When RhSr2O5 (space group P21/c) is calculated with r2SCAN, the net spin moment is 0.00 μ_B/atom.
We ran r²SCAN+U on Ni2Zn2O5 (space group P-1) (remark: the magnetic order is undecided) and found that its net spin moment is 0.22 μ_B/atom.
We ran r²SCAN+rVV10 on Co2MnAs2 (space group R3m) and found that its net spin moment is 1.08 μ_B/atom.
We ran r2SCAN on ZnV2Si3 (space group C2) and found that its net spin moment is 0.02 μ_B/atom.
When CuAsO3 (space group Pnna) is calculated with r2SCAN, the net spin moment is 0.00 μ_B/atom.
We ran r2SCAN on Sn2InCo (space group I4/mmm) and found that its net spin moment is 0.00 μ_B/atom.
We ran r²SCAN+rVV10 on AgCuI2 (space group I-42d) and found that its net spin moment is 0.00 μ_B/atom.
When Zn2Pd3Ti (space group P-3m1) is calculated with r2SCAN (remark: the magnetic order is undecided), the net spin moment is 0.00 μ_B/atom.
We ran r²SCAN+rVV10 on Sc2Ge2Te5 (space group C2/m) and found that its net spin moment is 0.00 μ_B/atom.
We ran r²SCAN+U on V5O12 (space group P21/c) (remark: the magnetic order is undecided) and found that its net spin moment is 0.06 μ_B/atom.
When Be2ThC2 (space group I4/mcm) is calculated with r2SCAN, the net spin moment is 0.00 μ_B/atom.
We ran PBEsol on Co3FeLu4C4 (space group Pmmm) and found that its net spin moment is 0.00 μ_B/atom.